Simulation summary

## 4-monolayer MoSe2 film with an AbA BaB AcA CaC layer arrangement, stacking listed bottom to top, anions in uppercase
r²SCAN+rVV10 results
remark: not checked against measurements
interlayer binding energy (per interface): 21.99 meV/Å²
electrostatic potential step (vacuum above minus below): -49.5 mV
out-of-plane 2D polarization (positive upward): -0.438 pC/m

## Cu2O(100) with 5.6 bridging OH per nm² (a model of copper's native oxide), reaction O-H* + Ru(tmm)(CO)3 → O-Ru(CO)3(tmm·H)* (Ru(tmm)(CO)3 = tricarbonyl(trimethylenemethane)ruthenium) at a full inhibitor layer of acetylacetone (enol) (bound by Hacac + OH* → C5H7O2* + H2O; 2.8 per nm²), 1.43 nm² cell, gas at 10 Pa
transition-state theory on HSE06-D3(BJ)//r²SCAN+rVV10 results
remark: not checked against measurements; a higher saddle may lie on the way; from a constrained structure, not a true saddle; the product can fall back, so it assumes a further step that takes 1 s; the true top may be higher; with estimated vibrations
log10 of the net rate per site in s⁻¹, ignoring competing reactions (150 °C): -40.6
log10 of the net rate per site in s⁻¹, ignoring competing reactions (250 °C): -35.5
log10 of the net rate per site in s⁻¹, ignoring competing reactions (350 °C): -32.0

## amorphous InGaZnO4 (cooled at 3 K/ps), In atom (bonded to 5 O and 1 H; to 5 O without the defect; 2.13 Å from the defect) at interstitial H (charge -1; as H on metal; nearest metals Ga at 1.6 Å, In at 2.1 Å, Zn at 2.6 Å, Zn at 3.2 Å and Zn at 3.3 Å)
LAK on r²SCAN geometries results
remark: such values missed their lab check, which had only other elements; a learned potential made the glass; usually not the lowest form at this charge; includes a lasting rearrangement of the glass
quadrupole coupling C_Q of ¹¹⁵In: 211 MHz

## Si(CH3)3(OC(CH3)(CHC(CH3)(O))) adsorbed on the Co(0001) surface
optB88-vdW//rev-vdW-DF2 results
remark: the same calculation in rev-vdW-DF2 missed its lab check on binding energies
harmonic free energy of adsorption at 10 Pa (200 °C): -0.37 eV
harmonic free energy of adsorption at 10 Pa (300 °C): -0.03 eV
harmonic free energy of adsorption at 10 Pa (400 °C): 0.31 eV

## baddeleyite-type HfO2, N in an interstitial position, M_tot = 0 μ_B at q = +1, M_tot = 1 μ_B at q = 0, metastable state at q = 0
DD-r²SCAN results
remark: depends on the cell's size; the host also self-traps holes; such values missed their lab check
emission width at 0 K (hole capture at charge 0): 0.55 eV

## gas-phase reaction AlMe2(NEt2) → AlMe2(NHEt) + C2H4
transition-state theory on PBE0-D3(BJ) results
remark: not checked against measurements
log10 of the high-pressure rate constant in s⁻¹ (200 °C): -17.7
log10 of the high-pressure rate constant in s⁻¹ (300 °C): -12.2
log10 of the high-pressure rate constant in s⁻¹ (400 °C): -8.3

## SiH2F(ads) → SiH2(ads) + F(ads) on CoSi(100) with mixed Co/Si termination
rev-vdW-DF2 results
remark: this method missed its lab check
activation barrier from the adsorbed reactant: 0.50 eV

## SiCl(CH3)2 adsorbed on W(110)
rev-vdW-DF2 results
remark: some starts fell apart, so it may be short-lived
shortest bond from adsorbate Si to surface W: 2.53 Å
shortest bond from adsorbate Cl to surface W: 2.57 Å
longest C-Si bond length within the adsorbate: 1.91 Å
Si-Cl bond length within the adsorbate: 2.27 Å

## Ti in place of one Si atom 5.1 Å below the Si-terminated PtSi(011) surface, axes b < a < c
rev-vdW-DF2 results
remark: this method missed its lab check on pure metals
substitution energy (Ti taken from solid Ti, Si returned to solid Si): 0.27 eV

## Ba2Mg3Si4 (C2/m), crystal structure from r2SCAN, cell edges b, a, c in order of increasing length
HSE06 + Boltzmann transport with a constant mean free path results
remark: not checked against measurements
transverse orbital magnetoresistance Δρ/ρ (averaged over three axes, with field times mean free path at 100 T nm): 7.9 %
transverse orbital magnetoresistance Δρ/ρ (averaged over three axes, with field times mean free path at 1000 T nm): 230 %
longitudinal orbital magnetoresistance Δρ/ρ (averaged over three axes, with field times mean free path at 100 T nm): 3.6 %
longitudinal orbital magnetoresistance Δρ/ρ (averaged over three axes, with field times mean free path at 1000 T nm): 48 %

## non-crystalline SiO2 with 4.1 surface OH groups per square nanometer, Mo(CO)6 adsorbed on a full inhibitor layer of 1,2,4-triazole (bound by triazole + OH* → C2H2N3* + H2O; 3.4 per nm²), in-plane cell area 1.45 nm²
optB88-vdW//r²SCAN+rVV10 results
remark: not checked against measurements; one patch of a glass that a learned potential made; the slab has a lower form
molecular adsorption energy (negative if bound): -0.75 eV

## gaseous HfCp2(NH2)2, name: diamidobis(cyclopentadienyl)hafnium
ωB97M-V//ωB97X-D3(BJ) results
remark: not checked against measurements
vertical ionization energy: 7.59 eV
adiabatic ionization energy: 7.27 eV

## wurtzite AlN with zirconium substituted on 6.25% of cation sites and a compensating cation-vacancy concentration of 2.08% of cation sites, (0001) monodomain film, in-plane biaxial strain +2%, a single quasi-random Al44Zr3N48 configuration
r2SCAN results
remark: not checked against measurements
piezoelectric constant e33: 2.42 C/m²
piezoelectric constant e31: -0.48 C/m²
piezoelectric constant e15: -0.13 C/m²
piezoelectric constant e31,f of a clamped film: -1.45 C/m²

## bare (001) face of TiSi2 in the C54 structure (Strukturbericht notation), reaction [C2H6N]* + HfCl4 → Cl* + [C2H6N]HfCl3 at a full inhibitor layer of (dimethylamino)trimethylsilane (bound by SiMe3(NMe2) → SiC3H9* + C2H6N*; 1.3 per nm²), in-plane cell area 1.57 nm²
rev-vdW-DF2//r²SCAN+rVV10 results
remark: not checked against measurements; the slab has a lower form
reaction energy (from the separated reactants to the separated products): -0.52 eV

## monoclinic ZrO2 (P21/c), N on O's site, in its lowest form at each charge
DD-r²SCAN results
remark: the supercell may bias an open shell's anisotropy; not checked against measurements
lowest principal value of the elastic dipole (positive if it expands the crystal) (charge +4, Fermi level at the valence band top): 1.8 eV
middle principal value of the elastic dipole (positive if it expands the crystal) (charge +4, Fermi level at the valence band top): 10.8 eV
highest principal value of the elastic dipole (positive if it expands the crystal) (charge +4, Fermi level at the valence band top): 17.5 eV

## ordered Hf0.5Zr0.5O2 (Pc), substitutional Si impurity at the Hf site neighboring a substitutional Si impurity at the Hf site, polar orthorhombic phase, Hf and Zr in alternate (001) planes, charge 0, atom: O with 1 Si at 1.71 Å and 2 Zr at 2.07 to 2.23 Å, 1.7 Å from the defect
HSE06 ΔSCF on r²SCAN geometries results
remark: such values missed their lab check
core-level O 1s binding-energy shift (relative to the same site in the perfect crystal): -0.42 eV
core-level O 1s binding-energy shift (relative to the mean over O's sites in the perfect crystal): -0.18 eV

## CC(C)O(ads) → CCO(ads) + C(ads) on Mo(321)
harmonic transition-state theory on optB88-vdW//rev-vdW-DF2 results
remark: the same calculation in rev-vdW-DF2 missed its lab check on barriers
log10 of the forward rate constant in s⁻¹ (200 °C): 3.2
log10 of the forward rate constant in s⁻¹ (300 °C): 5.0
log10 of the forward rate constant in s⁻¹ (400 °C): 6.3
log10 of the backward rate constant in s⁻¹ (300 °C, per site at unit coverages): 1.3

## amorphous phase of In-Ga-Zn-O with 2:2:1 cation stoichiometry, In atom (bonded to 6 O at 2.07 to 2.53 Å), defect-free, melt-quenched sample 5
r2SCAN results
remark: such values missed their lab check, which had only other elements; a learned potential made the glass
quadrupole coupling C_Q of ¹¹⁵In: -111 MHz
field-gradient asymmetry η: 0.85

## NH2/NH-terminated amorphous Si3N4 (4.3 NH2/nm², 4.3 NH/nm²), reaction N-H* + SiH3(NiPr2) → N-SiH3* + HNiPr2 (SiH3(NiPr2) = (diisopropylamino)silane), surface cell area 1.16 nm², p = 10 Pa
transition-state theory on rev-vdW-DF2//r²SCAN+rVV10 results
remark: this method missed its lab check on sticking probabilities; a lower path may exist; its edge-sharing tetrahedra may be unusually reactive; one patch of a glass that a learned potential made; the slab has a lower form
Arrhenius activation energy of the reaction from the adsorbed state (250 °C): 1.06 eV
log10 of the rate constant of the reaction from the adsorbed state in s⁻¹ (250 °C): 1.2
log10 of the reverse rate constant in s⁻¹ (250 °C): -1.5
log10 of the reaction probability per collision (250 °C): -12.0

## gaseous norbornadiene, name: bicyclo[2.2.1]hepta-2,5-diene
ωB97X-D3(BJ) results
zero-point energy: 3.549 eV

## electron-attachment-induced cleavage of vapor-phase CFBr3 into neutral CBr3 and the atomic fluorine anion
PBE0-D3(BJ)//ωB97X-D3(BJ) results
remark: not checked against measurements
thermochemical threshold energy at 0 K: 1.05 eV

## substitutional Ti on the Ru site at the Σ3 (111)[1-10] symmetric tilt grain boundary of CsCl-type RuAl, one segregated atom for every 0.62 nm² of boundary
PBEsol results
remark: not checked against measurements
segregation energy from a substitutional site in bulk RuAl (negative if bound) (most stable site): -0.74 eV

## the gas-phase dissociative electron attachment e⁻ + Hf(MeCp)2Me → Hf(MeCp)2⁻ + CH3
PBE0-D3(BJ)//ωB97X-D3(BJ) results
remark: not checked against measurements
thermochemical threshold energy at 0 K: 2.87 eV

## Rh (Fm-3m), hop of a single Mn impurity into an adjacent Rh vacancy, jump vector (0, 0.5, 0.5) in fractional coordinates, jump length 2.69 Å
RPBE + a wind-force scattering model results
remark: the same calculation in r2SCAN missed its lab check; its sign is often wrong in transition metals
electron-wind coefficient K, the wind's effective charge times the resistivity (negative if pushed along the electron flow) (current along the jump): 25 μΩ cm

## Pt(111) (clean surface), reaction MoO2Cl2 → MoO2Cl* + Cl* at a full inhibitor layer of bis(dimethylamino)dimethylsilane (bound by SiMe2(NMe2)2 → SiC6H17N2* + ½ H2; 1.2 per nm²), less one molecule per cell,, surface cell area 1.67 nm², p = 10 Pa
transition-state theory on r²SCAN+rVV10 results
remark: not checked against measurements; with estimated vibrations
log10 of the reverse rate constant in s⁻¹ (400 °C): 10.9
log10 of the forward rate per site in s⁻¹, ignoring the reverse reaction (400 °C): 4.2

## S interstitial inside the layer of free-standing monolayer 2H-MoS2
rev-vdW-DF2 results
remark: the same atoms are lower as another defect; not checked against measurements
formation energy when neutral (from α-S): 6.03 eV
formation energy when neutral (Mo-rich): 7.37 eV
formation energy when neutral (S-rich): 6.03 eV

## Ru(C2H5)* + O* -> Ru(C2H4)* + OH* on Ru (10-15)
RPBE//rev-vdW-DF2 results
activation barrier from the separately adsorbed reactants: 1.21 eV

## Ru(EtCp)2 adsorbed on 4H-SiC(0001), with one OH on each top Si atom, coverage 1.02 per nm², intact
rev-vdW-DF2//r²SCAN+rVV10 results
remark: not checked against measurements; an idealized termination
adsorption energy (negative if bound): -0.66 eV

## a-C:H with 36 at.% H (modeled as C96H54), one NH3 molecule
rev-vdW-DF2 on r²SCAN+rVV10 geometries results
remark: not checked against measurements; the glass is a bond-switching model; for the intact gas, which may also react with the glass
solution energy at the lowest site (from the free gas, negative if bound, median over 5 cells): -0.44 eV

## beta-Ga2O3 (C2/m), In on Ga's site next to a vacancy of Ga, in its lowest form at each charge
r2SCAN results
remark: not checked against measurements
relaxation volume (charge -1, Fermi level at the valence band top): 5.7 Å³
relaxation volume (charge -1, Fermi level at the conduction band bottom): -1.6 Å³

## tmeda adsorbed on Al/Ni-terminated NiAl(110), tmeda: tetramethylethylenediamine
rev-vdW-DF2 results
zero-point energy change on adsorption: 0.07 eV
net Bader charge on the adsorbate: -0.21 e
work function change on adsorption (one adsorbate per 0.94 nm²): -1.88 eV
highest harmonic wavenumber of the adsorbate: 3024 cm-1

## monolayer Ga2Se3 in the α-In2Se3 structure, at -1% biaxial strain, uniform polarization reversal at fixed lattice, starting with the fourfold metal below and sixfold above, s is the path length over all atoms
r²SCAN+rVV10 results
remark: not checked against measurements
electrostatic potential step at s = 0.32 Å (vacuum above minus below): -1.28 V
electrostatic potential step at s = 0.66 Å (vacuum above minus below): -1.13 V
electrostatic potential step at s = 0.99 Å (vacuum above minus below): -0.91 V
electrostatic potential step at s = 1.25 Å (vacuum above minus below): -0.73 V
electrostatic potential step at s = 1.63 Å (vacuum above minus below): -0.43 V
electrostatic potential step at s = 1.95 Å (vacuum above minus below): -0.21 V